Computed values

Q: What does r²SCAN+rVV10 give for layered hexagonal AlN (layers constrained to be planar) with 25% of the cations replaced by B atoms that fill adjacent basal planes one after another (supercell of Al$_{36}$B$_{12}$N$_{48}$, σ$_{ij}$ = 0 for all components)?
A: The effective coordination number of boron is 2.7, the average bond distance of B to its bonded neighbors is 1.485 Å, the effective coordination number of aluminum is 4.4, the average bond distance of Al to its bonded neighbors is 1.919 Å, the effective coordination number of nitrogen is 3.5 and the average bond distance of N to its bonded neighbors is 1.780 Å.

Q: What does r²SCAN+rVV10 give for vacancy-compensated B-doped Pca2₁ Hf$_{0.5}$Zr$_{0.5}$O$_2$, B on 12.5% of cation sites and vacancies on 3.12% of O sites (cell and ions relaxed to zero stress, single Hf$_{14}$Zr$_{14}$B$_4$O$_{62}$ SQS cell)?
A: The effective coordination number of boron is 3.0, the average bond distance of B to its bonded neighbors is 1.384 Å, the effective coordination number of hafnium is 6.5, the average bond distance of Hf to its bonded neighbors is 2.124 Å, the effective coordination number of zirconium is 6.5 and the average bond distance of Zr to its bonded neighbors is 2.133 Å.